amorphous InGaZnO_x (In/Ga/Zn molar ratio 3/2/1), O atom (bonded to 2 In and 1 Ga; 3.81 Å from the defect) at interstitial H (charge +1; as a hydroxyl; nearest metals Ga at 2.4 Å, Ga at 2.7 Å, In at 2.8 Å, Ga at 3.1 Å and Ga at 3.4 Å); HSE06 on r2SCAN geometries (remark: such values missed their lab check; a learned potential made the glass); quadrupole coupling C_Q of ¹⁷O 5.60 MHz
a-GaZnO (Ga:Zn = 5:1), O atom (bonded to 3 Ga; to 4 Ga without the defect; 3.97 Å from the defect) at interstitial H (charge +1; as a hydroxyl; nearest metals Ga at 2.3 Å, Ga at 2.4 Å, Zn at 2.4 Å, Ga at 2.7 Å and Ga at 2.8 Å); HSE06 on r2SCAN geometries (remark: such values missed their lab check; a learned potential made the glass); quadrupole coupling C_Q of ¹⁷O 3.04 MHz